Computed values

Task: estimate the r²SCAN+rVV10 result for a Si atom (in C2H7OSi; bonded to O and 2 C, and to O of the surface) of reacted SiMe3(OH) (split into C2H7OSi (on Al and O) and CH3 (on Al)) on bare (0001) surface of α-Al₂O₃ (coverage = 0.73/nm2) (remark: other products may be lower).
Answer: Si-O bond distance 1.77 Å, d_min(Si–C) 1.85 Å, d_max(Si–C) 1.86 Å, Si–O(surf) bond length 1.67 Å and vertical position with respect to the top non-H surface atom prior to adsorption 1.9 Å

Q: What does LC-ωPBE-D3(BJ)/SMD//B3LYP-D4 give for the breaking of the Ge-O bond in a cluster model of GeO₂, GeCl(OH)₂-OGeH₃, by aqueous H₂O₂ along a pathway that preserves the latter's O-O bond (associative pathway, 3 additional explicit waters, etchant concentration 1 mol/L) (remark: this method missed its lab check)?
A: The Gibbs free energy of the product complex relative to the separated reactants at 25 °C is 45.8 kJ/mol.

Q: What does transition-state theory with Eckart tunneling on ωB97M-V//ωB97X-D3(BJ) give for the gas-phase reaction RuO4 + B(OH)(OSiH3)2 → RuO3(OB(OSiH3)2)(OH) (second reactant: a molecular model of boron's hydroxyl; surface modeled: silica) (remark: not checked against measurements)?
A: The log10 of the per-collision reaction probability at 100 °C in the high-pressure limit is -22.3, the log10 of the per-collision reaction probability at 200 °C in the high-pressure limit is -18.7, the log10 of the per-collision reaction probability at 300 °C in the high-pressure limit is -16.4 and the log10 of the per-collision reaction probability at 400 °C in the high-pressure limit is -14.7.

Q: What does HSE06-D3(BJ)//r²SCAN+rVV10 give for the etch step *OH + *OH → *O + H2O(g) (H2O forming from OH and a neighbouring OH; once the site has reacted with 2 HBr) on pristine tetragonal SrTiO₃(001) with TiO₂ termination (1.21 nm² surface cell) (remark: not checked against measurements; the initial surface may have a lower form)?
A: The E_act is 0.97 eV and the reverse reaction barrier with the products still adsorbed is 0.14 eV.